With GFN1-xTB (tight binding), we obtain for δ′-Ti2N (under biaxial strain of +1.5% in the (001) plane) a strain energy of 3.239 meV atom⁻¹ and a mean in-plane stress σ∥ (positive = tensile) of 2.744 GPa.

With Tersoff (force field), we obtain for Ge7Si (space group P3m1) ([11-20] axis strained uniaxially by -2.25%) a strain energy of 5.087 meV atom⁻¹ and a tension-positive uniaxial stress of -3.223 GPa.

With DFT-PBEsol, we obtain for pyrochlore Cd2Ta2O7 (+3% (001) biaxial strain, out-of-plane dimension fixed) (remark: doubtful) a strain energy of 24.94 meV atom⁻¹.

Calculations on GeSi2O6 (space group C222) (+1.2% biaxial strain in the (001) plane) with DFT-PBE yield a strain energy of 1.543 meV atom⁻¹ and a mean in-plane stress σ∥ (positive = tensile) of 1.384 GPa.

Calculations on HfNiGeSi (space group Pm) (+1.2% biaxial strain in the (001) plane) with DFT-PBEsol (remark: doubtful) yield a strain energy of 2.402 meV atom⁻¹.

With DFT (LDA), we obtain for Na2CdSnSe4 (space group C2/m) (under biaxial strain of -0.75% in the (010) plane) a strain energy of 0.665 meV atom⁻¹ and a mean in-plane stress σ∥ (positive = tensile) of -0.627 GPa.

With PET-OMat-S (machine-learned potential), we obtain for InOF (space group Fddd) (+4.5% shear strain between [100] and [010]) a strain energy of 5.814 meV atom⁻¹ and a shear stress of 3.132 GPa.

Calculations on NiPt (space group P2) (-1.6% uniaxial strain along [001]) with MEAM (force field) yield a strain energy of 2.322 meV atom⁻¹ and a tension-positive uniaxial stress of -3.553 GPa.

Calculations on ScNbC2 (space group R-3m) (under biaxial strain of +0.5% in the (0001) plane) with AM05 (remark: doubtful: it includes the strain energy of another functional's geometry) yield a strain energy of 3.397 meV atom⁻¹.

Calculations on Co2SSb2O (space group Pm) (under biaxial strain of -1.5% in the (010) plane) with PET-OMAD-S (machine-learned potential) yield a strain energy of 4.625 meV atom⁻¹ and a mean in-plane stress σ∥ (positive = tensile) of -3.288 GPa.

Calculations on Ga2NP (space group Cm) ([001] axis strained uniaxially by +1%) with DFT-PBEsol yield a strain energy of 0.701 meV atom⁻¹ and a tension-positive uniaxial stress of 1.720 GPa.

Calculations on rutile TiO2 (space group P42/mnm) (+2.4% (001) biaxial strain, out-of-plane dimension fixed) with Buckingham (force field) yield a strain energy of 18.53 meV atom⁻¹ and a mean in-plane stress σ∥ (positive = tensile) of 11.45 GPa.

With MACE-MPA-0 (machine-learned potential), we obtain for La2RuCuSb4 (space group P-4m2) (+1% (100) biaxial strain, out-of-plane dimension fixed) a strain energy of 1.968 meV atom⁻¹ and a mean in-plane stress σ∥ (positive = tensile) of 1.214 GPa.

Calculations on LuMnHg2 (space group P4/mmm) (+2% (100) biaxial strain, out-of-plane dimension fixed) with MACE-MPA-0 (machine-learned potential) yield a strain energy of 7.090 meV atom⁻¹ and a mean in-plane stress σ∥ (positive = tensile) of 2.535 GPa.

With DFT-r2SCAN, we obtain for Ta2Nb2WC5 (space group R-3m) (+2% (0001) biaxial strain, out-of-plane dimension fixed) a strain energy of 20.26 meV atom⁻¹ and a mean in-plane stress σ∥ (positive = tensile) of 14.31 GPa.

With PET-OMAD-S (machine-learned potential), we obtain for TiMo3Ge8 (space group Pm) (-3% uniaxial strain along [100]) a strain energy of 9.279 meV atom⁻¹ and a tension-positive uniaxial stress of -6.418 GPa.

With PET-OMat-S (machine-learned potential), we obtain for SnGeTe2 (space group R-3m) ([11-20] axis strained uniaxially by +1%) a strain energy of 0.402 meV atom⁻¹ and a tension-positive uniaxial stress of 0.448 GPa.

With DFT-PBE, we obtain for La2InAl2Sb (space group Imm2) (under biaxial strain of -3% in the (001) plane) a strain energy of 14.73 meV atom⁻¹ and a mean in-plane stress σ∥ (positive = tensile) of -2.914 GPa.

With PET-OMAD-S (machine-learned potential), we obtain for Ag3Cu3Sn2 (space group Pmm2) (+2% (001) biaxial strain, out-of-plane dimension fixed) a strain energy of 7.964 meV atom⁻¹ and a mean in-plane stress σ∥ (positive = tensile) of 3.820 GPa.

With PET-OMat-S (machine-learned potential), we obtain for EuBi2O4Br (space group P4/mmm) (under biaxial strain of +2.4% in the (001) plane) a strain energy of 12.31 meV atom⁻¹ and a mean in-plane stress σ∥ (positive = tensile) of 4.334 GPa.

With SevenNet-0 (machine-learned potential), we obtain for VCo2NiSi2 (space group Pmc21) (+2.4% (001) biaxial strain, out-of-plane dimension fixed) a strain energy of 17.92 meV atom⁻¹ and a mean in-plane stress σ∥ (positive = tensile) of 9.764 GPa.

With PET-OMat-S (machine-learned potential), we obtain for TiAs (space group P63/mmc) (+2% (0001) biaxial strain, out-of-plane dimension fixed) a strain energy of 10.51 meV atom⁻¹ and a mean in-plane stress σ∥ (positive = tensile) of 4.642 GPa.

With PET-OMat-S (machine-learned potential), we obtain for MnO2 (space group P42nm) ([110] axis strained uniaxially by +0.5%) a strain energy of 0.301 meV atom⁻¹ and a tension-positive uniaxial stress of 1.879 GPa.

With SevenNet-l3i5+D3(BJ) (machine-learned potential), we obtain for Ga4TeSe3 (space group P3m1) ([11-20] axis strained uniaxially by +1.2%) a strain energy of 0.570 meV atom⁻¹ and a tension-positive uniaxial stress of 0.575 GPa.

With MACE-MPA-0+D3(BJ) (machine-learned potential), we obtain for alpha-cristobalite SiO2 (space group P41212) (-1.5% uniaxial strain along [001]) a strain energy of 0.510 meV atom⁻¹ and a tension-positive uniaxial stress of -0.770 GPa.

Calculations on Al2PAs (space group P3m1) (+0.75% biaxial strain in the (0001) plane) with MACE-MPA-0+D3(BJ) (machine-learned potential) yield a strain energy of 1.360 meV atom⁻¹ and a mean in-plane stress σ∥ (positive = tensile) of 1.347 GPa.

Calculations on Mo6CoIr (space group Pm-3) (+1.5% (111) biaxial strain, out-of-plane dimension fixed) with PET-OMat-S (machine-learned potential) yield a strain energy of 11.32 meV atom⁻¹ and a mean in-plane stress σ∥ (positive = tensile) of 7.813 GPa.

With DFT-PBE, we obtain for a 2D slab of WMoO6 (uniaxial Δa/a0 = -2.4%, with a the shortest lattice vector) a strain energy of 5.265 meV atom⁻¹ and a σ2D (uniaxial, tensile positive) of -3.565 N/m.

With rigid-ion Morse (force field), we obtain for MgZnO2 (space group P3m1) (under biaxial strain of +2% in the (0001) plane) a strain energy of 3.567 meV atom⁻¹ and a mean in-plane stress σ∥ (positive = tensile) of 2.008 GPa.

Calculations on CoNiSn2 (space group Pmm2) (ε = +2.4% along [100], all other strain components zero) with MACE-MPA-0 (machine-learned potential) (remark: doubtful: it relaxed to a cell whose proportions differ from the given one's by over 8%) yield a strain energy of 3.596 meV atom⁻¹ and a tension-positive uniaxial stress of 2.772 GPa.

With PET-OMat-S (machine-learned potential), we obtain for NaLiFe2F6 (space group Amm2) ([001] axis strained uniaxially by -1%) (remark: doubtful: it relaxed to a cell whose proportions differ from the given one's by over 8%) a strain energy of 0.230 meV atom⁻¹ and a tension-positive uniaxial stress of -0.629 GPa.

With CHGNet 0.3.0 (machine-learned potential), we obtain for InAlPAs (space group Pmm2) (+5.4% shear strain between [100] and [010]) a strain energy of 0.874 meV atom⁻¹ and a shear stress of 0.214 GPa.